Calculated properties

| Formula | Space group | Functional | Calculated energy band gap [eV] |
|---|---|---|---|
| Sr2ZrVO6 | P4/mmm | optB86b-vdW+U | 0.00 |